According to r²SCAN, the (2 1 0) surface plane of allabogdanite (Fe2P) has a work function φ of 4.62 eV.

At the r²SCAN level, the (10-13) surface plane of VCrAl (space group P-3m1, no. 164) shows a work function φ of 3.89 eV.

According to r²SCAN, the (1 0 1) surface plane of MgSi (space group P2_1/m, no. 11) has a work function φ of 3.16 eV.

According to r²SCAN, the (1 1 0) surface plane of Pd2HgPb (space group Fm-3m, no. 225) has a work function φ of 4.42 eV.

At the r²SCAN level, the (1 1 1) surface plane of Fe3Al2B2 (space group Cmmm, no. 65) shows a work function φ of 4.75 eV.

At the GGA-PBEsol level, the (11-20) surface plane of MgVMo3N6 (space group P6_322, no. 182) shows a work function φ of 3.93 eV.

At the r²SCAN level, the (210) surface of FeAl (space group P21/m) shows a work function φ of 4.56 eV.

According to r²SCAN, the (0 1 1) surface plane of Zr6O2N (space group Pnnm, no. 58) has a work function φ of 3.01 eV.

At the r²SCAN level, the (0 0 1) surface plane of tetragonal MnCuAs shows a work function φ of 3.35 eV.

At the r²SCAN level, the (103) surface of Mn4Cu (space group I4/mmm) shows a work function φ of 3.98 eV.

At the r²SCAN level, the (1 0 0) surface plane of HfNb5C4 (space group C2/m, no. 12) shows a work function φ of 4.20 eV.

According to GGA-PBEsol, the (0 1 0) surface plane of Hf2Co2H (space group Cmce, no. 64) has a work function φ of 3.94 eV.

At the r2SCAN+rVV10 level, the (001) surface of NbSbS3 (space group Pnma) shows a work function φ of 4.70 eV.

At the r²SCAN level, the (1 1 2) surface plane of Fe2AlGe (space group I4/mmm, no. 139) shows a work function φ of 4.39 eV.

At the r²SCAN level, the (0 1 1) surface plane of Cr2AsP (space group Pmmn, no. 59) shows a work function φ of 4.72 eV.

At the r2SCAN+rVV10 level, the (0001) surface of SbAs (space group R-3m) shows a work function φ of 4.09 eV.

At the r²SCAN level, the (112) surface of HfMnGe (space group Pnma) shows a work function φ of 4.20 eV.

At the r²SCAN level, the (1 0 0) surface plane of HfZn3 (space group Cmcm, no. 63) shows a work function φ of 4.35 eV.

According to r²SCAN, the (2 0 1) surface plane of Pa2ZnSi2 (space group P4/mbm, no. 127) has a work function φ of 3.60 eV.

At the r²SCAN level, the (0 1 0) surface plane of CoPd5Ge3 (space group Amm2, no. 38) shows a work function φ of 4.68 eV.

At the r²SCAN level, the (1 1 2) surface plane of Mn4Os2Zn2C (space group P4/mmm, no. 123) shows a work function φ of 4.79 eV.

According to r2SCAN+rVV10, the (1 1 2) surface plane of NaCdBi (space group Pnma, no. 62) has a work function φ of 3.88 eV.

According to r²SCAN, the (100) surface of GdN (space group Fm-3m) has a work function φ of 2.82 eV.

According to r2SCAN+rVV10, the (0001) surface plane of KNbSe2 (space group P6_3/mmc, no. 194) has a work function φ of 2.08 eV.

At the r²SCAN level, the (1 0 0) surface plane of Mn4Rh2AlGe (space group I4mm, no. 107) shows a work function φ of 4.58 eV.

According to r²SCAN, the (0 0 1) surface plane of V3CP (space group Pnma, no. 62) has a work function φ of 4.00 eV.

At the r²SCAN level, the (1 1 1) surface plane of Fe6AlSi (space group P4/mmm, no. 123) shows a work function φ of 4.34 eV.

According to r2SCAN+rVV10, the (1 0 0) surface plane of Fe3Ge (space group I4/mmm, no. 139) has a work function φ of 4.57 eV.

At the r2SCAN+rVV10 level, the (0001) surface of HgPd3Te4 (space group P-3m1) shows a work function φ of 4.85 eV.

According to r²SCAN, the (1 0 0) surface plane of Mn3Co (space group P4_2/mnm, no. 136) has a work function φ of 4.39 eV.

At the r²SCAN level, the (1 0 0) surface plane of MgCuAs (space group Pnma, no. 62) shows a work function φ of 2.57 eV.

At the r²SCAN level, the (10-10) surface plane of Nb2W3Mo4 (space group P-3m1, no. 164) shows a work function φ of 3.96 eV.